## bare Ta(110), surface Ta atom (bonded to 10 Ta, and to N of the adsorbate; 0.1 Å above the adsorbate-free surface's top heavy atom; one of 2 alike) beside the adsorbed product of the step N2H4 → NHNH2* + H* (N2H4 dissociates at a bond to H), coverage 0.81 per nm²
RPBE ΔSCF on r2SCAN+rVV10 geometries results
remark: the product may have lower forms
Ta 4f7/2 BE (vs. EF, one-point calibration to experiment): 21.99 eV
XPS chemical shift of Ta 4f7/2 from the substrate component: 0.42 eV